Simulation summary

LAK on r2SCAN geometries run on amorphous Ga-Zn mixed oxide with a molar Ga-to-Zn ratio of 1:5, Zn atom (bonded to 4 O; 3.04 Å from the defect) at an O vacancy holding two H (charge +2; as one H on metal and a hydroxyl; the missing O was bonded to 4 Zn; nearest metals Zn at 1.9 Å, Zn at 1.9 Å, Zn at 2.3 Å, Zn at 2.9 Å and Zn at 3.1 Å) (remark: such values missed their lab check; a learned potential made the glass) finished: C_Q(⁶⁷Zn) = 20.2 MHz